## Tl$_4$SiCS$_6$ (P$\bar{1}$, No. 2)
r²SCAN+rVV10 results
bulk modulus B: 20 GPa

## Ti13Sn8N7 (R-3m)
DFT (r2SCAN) results
magnetization M: 0.00 μ_B/atom

## Pt3Rh4Se13 (P3), (0001) surface
r²SCAN+rVV10 results
γ$_{surf}$: 0.31 J/m2

## Ti$_2$W$_2$N$_3$ (I4/mmm, No. 139)
DFT (r2SCAN) results
volumetric mass density: 11.24 g cm⁻³
E$_{hull}$ (compound itself excluded from the hull): 156 meV/atom
cohesive energy (E$_{coh}$): 6.76 eV/atom
Fermi-level density of states: 0.32 per eV per atom

## bismuth selenochloride (BiSeCl) (Pnma, No. 62), (2 0 1) face
DFT (r2SCAN) results
γ$_{surf}$: 0.14 J/m2

## RbInW$_2$O$_8$ (P2/c, No. 13)
r²SCAN+rVV10 results
magnetization M: 0.00 μ_B/atom

## Re5B2P (I4/mcm), (114) surface
DFT (r2SCAN) results
work function: 5.07 eV

## TiH$_6$C$_2$P$_2$O$_6$ (P6$_3$, No. 173)
r²SCAN+rVV10 results
volumetric mass density: 1.88 g cm⁻³
E$_{hull}$ (compound itself excluded from the hull): -7 meV/atom
cohesive energy (E$_{coh}$): 4.97 eV/atom

## KTlGa2S4 (C2/c)
r²SCAN+rVV10 results
magnetization M: 0.00 μ_B/atom

## CsCuTiSeS$_2$ (C222$_1$, No. 20)
r²SCAN+rVV10 results
volumetric mass density: 4.03 g cm⁻³
E$_{hull}$ (compound itself excluded from the hull): 19 meV/atom
cohesive energy (E$_{coh}$): 4.38 eV/atom

## Rb$_4$Ba$_4$TiNb$_2$WO$_{15}$(O$_2$) (P1, No. 1)
DFT (r2SCAN) results
STH level depth: 2.58 eV
energy gain upon hole self-trapping: 1.32 eV

## Cu$_6$PtO$_8$ (C2/m, No. 12)
DFT (r2SCAN) results
volumetric mass density: 6.43 g cm⁻³
E$_{hull}$ (compound itself excluded from the hull): 50 meV/atom
cohesive energy (E$_{coh}$): 4.14 eV/atom

## Lu$_6$Zr$_{21}$C$_{26}$ (R$\bar{3}$m, No. 166), H$_\text{i}$
DFT (r2SCAN) results
binding energy of a single interstitial H atom: 1.39 eV
relaxation volume of one H interstitial: 0.0 Å³

## Al11V4O24 (R3)
hybrid DFT (HSE06) results
volumetric mass density: 4.18 g cm⁻³
E$_{hull}$ (compound itself excluded from the hull): 52 meV/atom

## Li$_2$CuAl (F$\bar{4}$3m, No. 216)
DFT (r2SCAN) results
ΔE$_f$: -0.17 eV/atom

## Sr2Si3O8 (P21)
DFT (r2SCAN) results
shear modulus of elasticity: 35 GPa
elastic modulus (E): 88 GPa

## LiGdSiO$_4$ (Pnma, No. 62), compare: structure
RPBE against the same structure relaxed again results
RPBE energy above the lower-energy polymorph in the attempt's report: 12 meV/atom

## K$_4$Ba$_8$SbAs$_3$O$_4$ (Pm, No. 6)
r²SCAN+rVV10 results
ΔE$_f$: -1.72 eV/atom

## LaCo$_2$B$_2$ (I4/mmm, No. 139)
r²SCAN+rVV10 results
V/N: 13.1 Å3/atom

## Ni$_5$Pt$_3$O$_{12}$ (R3c, No. 161)
DFT (r2SCAN) results
shear modulus of elasticity: 86 GPa
elastic modulus (E): 227 GPa

## Ti$_2$TaN$_3$ (P6$_3$/mmc, No. 194), H$_\text{i}$
DFT (r2SCAN) results
binding energy of a single interstitial H atom: -1.00 eV
relaxation volume of one H interstitial: 2.9 Å³
change in total magnetization of the cell upon insertion of one H atom: 0.00 Bohr magnetons

## Ni2CuAl5 (R-3m)
DFT (r2SCAN) results
volumetric mass density: 4.56 g cm⁻³
E$_{hull}$ (compound itself excluded from the hull): 22 meV/atom
cohesive energy (E$_{coh}$): 4.36 eV/atom
Fermi-level density of states: 0.26 per eV per atom

## Ti$_2$TcAl (Cmcm, No. 63)
DFT (r2SCAN) results
ΔE$_f$: -0.57 eV/atom

## Ta$_2$Co$_3$Si (R$\bar{3}$m, No. 166)
DFT (r2SCAN) results
bulk modulus B: 265 GPa